Computed values

Q: What does r2SCAN+rVV10 give for a CrB-type NiB(010)/trigonal B2O3(01-11) junction?
A: The shortest interatomic distance across the interface is 2.43 angstrom and the dipole potential step across the interface is 0.68 eV.

Task: estimate the r2SCAN+rVV10 result for a fcc Ag(110)/cubic Lu2O3(110) junction.
Answer: shortest interatomic distance across the interface 2.34 angstrom and dipole potential step across the interface 1.35 eV

Task: estimate the r2SCAN+rVV10 result for a rock-salt PaAs(100)/orthorhombic SrBi2Ta2O9(100) junction.
Answer: shortest interatomic distance across the interface 2.02 angstrom and dipole potential step across the interface -1.67 eV

Task: estimate the r2SCAN+rVV10 result for P63/mmc Hf3Al3C5(0001) on Pbcm PbO(100).
Answer: shortest interatomic distance across the interface 2.95 angstrom and dipole potential step across the interface 1.32 eV